In experiments on Nb2N (phase not stated), the formation enthalpy is -253.1 kJ/mol (298 K). Calculations on Nb2N (R-3m) with PBEsol yield a formation energy of -0.87 eV/atom.